First-principles data

- Rh5Sn7 in I4mm: DFT-r2SCAN (remark: metallic, and in good metals electrons carry most of the heat) Pugh ratio (K/G) 2.18, longitudinal sound velocity 4.75 km s⁻¹, transverse wave speed c$_T$ 2.53 km s⁻¹, average sound velocity 2.83 km s⁻¹, Debye temperature T$_D$ 312 K, minimum lattice thermal conductivity κ$_{min}$ 0.75 W/(m·K)
- BaAgF5 in P-1: DFT-r2SCAN Pugh ratio (K/G) 3.11, longitudinal sound velocity 3.14 km s⁻¹, transverse wave speed c$_T$ 1.49 km s⁻¹, average sound velocity 1.68 km s⁻¹, Debye temperature T$_D$ 201 K, minimum lattice thermal conductivity κ$_{min}$ 0.55 W/(m·K)
- Pt$_5$Ru in P4/mmm: DFT-r2SCAN (remark: metallic, and in good metals electrons carry most of the heat) Pugh ratio (K/G) 3.17, longitudinal sound velocity 4.49 km s⁻¹, transverse wave speed c$_T$ 2.12 km s⁻¹, average sound velocity 2.38 km s⁻¹, Debye temperature T$_D$ 288 K, minimum lattice thermal conductivity κ$_{min}$ 0.80 W/(m·K)
- TaEuNaKO$_5$ in P4/nmm: DFT-r2SCAN Pugh ratio (K/G) 1.98, longitudinal sound velocity 4.85 km s⁻¹, transverse wave speed c$_T$ 2.66 km s⁻¹, average sound velocity 2.97 km s⁻¹, Debye temperature T$_D$ 360 K, minimum lattice thermal conductivity κ$_{min}$ 0.94 W/(m·K)
- NaGe$_2$VO$_6$ in C2/c: r²SCAN+U Pugh ratio (K/G) 1.84, longitudinal sound velocity 6.12 km s⁻¹, transverse wave speed c$_T$ 3.44 km s⁻¹, average sound velocity 3.83 km s⁻¹, Debye temperature T$_D$ 503 K, minimum lattice thermal conductivity κ$_{min}$ 1.4 W/(m·K)
- SrHfP$_2$O$_8$ in C2/m: DFT-r2SCAN Pugh ratio (K/G) 1.55, longitudinal sound velocity 5.27 km s⁻¹, transverse wave speed c$_T$ 3.10 km s⁻¹, average sound velocity 3.44 km s⁻¹, Debye temperature T$_D$ 426 K, minimum lattice thermal conductivity κ$_{min}$ 1.1 W/(m·K)
- C$_{16}$H$_{12}$NiO$_{12}$ in P$\bar{1}$: r²SCAN+rVV10 Pugh ratio (K/G) 2.11, longitudinal sound velocity 4.97 km s⁻¹, transverse wave speed c$_T$ 2.68 km s⁻¹, average sound velocity 2.99 km s⁻¹, Debye temperature T$_D$ 430 K, minimum lattice thermal conductivity κ$_{min}$ 1.3 W/(m·K)
- PdNi$_2$Ge$_4$ in R$\bar{3}$m: DFT-r2SCAN (remark: metallic, and in good metals electrons carry most of the heat) Pugh ratio (K/G) 2.54, longitudinal sound velocity 5.09 km s⁻¹, transverse wave speed c$_T$ 2.58 km s⁻¹, average sound velocity 2.89 km s⁻¹, Debye temperature T$_D$ 348 K, minimum lattice thermal conductivity κ$_{min}$ 0.93 W/(m·K)